Formula & Symmetry & Method & G [GPa] & Young's modulus [GPa] \\
\hline
TiNbS2 & P21/m & r²SCAN & 80 & 201 \\
orthorhombic SrCu$_2$O$_3$ & No. 65 & r²SCAN & 52 & 135 \\
rhombohedral LaGa$_2$Si$_2$ & No. 166 & r²SCAN & 37 & 93 \\
orthorhombic KAgSe & No. 62 & r2SCAN+rVV10 & 20.4 & 52.7 \\